Crystal; Case; Functional; Remark; Result
an Al vacancy near the interface of Al2O3 on Al0.25Ga0.75N(0001); 6.0 Å into the Al0.25Ga0.75N from interface 1, the Ga face, (0001), of Al0.25Ga0.75N against Al2O3, at a site bonded to 4 N; HSE06; "one site in one model; this method missed its lab check"; isotropic part of the 14N hyperfine tensor at the atom with the largest spin, charge state -2 38.3 MHz
an O vacancy with 2 N in place of 2 O beside it near the interface of orthorhombic HfO2(100) on amorphous SiO2; 0.7 Å into the orthorhombic HfO2 from interface 1; HSE06; "one site in one model; involves a charge at which two N have bonded as N2 or its anion; this method missed its lab check"; isotropic part of the 14N hyperfine tensor at the atom with the largest spin, charge state +5 36.7 MHz
near-interface Ga vacancy in a pseudomorphic Al0.25Ga0.75N/GaN(0001) heterostructure; 1.0 Å deep in Al0.25Ga0.75N, from interface 2 (N-polar (000-1) GaN against Al0.25Ga0.75N), 4-fold N coordinated; HSE06; "one site in one model; the defect moves or rebonds away from this site; this method missed its lab check"; isotropic part of the 14N hyperfine tensor at the atom with the largest spin, charge state +2 54.0 MHz
Al_Si near the interface of the Si3N4-capped polar faces of Al0.25Ga0.75N; 2.6 Å into the a-Si3N4 layer from interface 1 with the (0001) metal face of Al0.25Ga0.75N, bonded to 4 N; HSE06; "one site in one model; the defect moves or rebonds away from this site; this method missed its lab check"; isotropic part of the 14N hyperfine tensor at the atom with the largest spin, charge state +2 29.4 MHz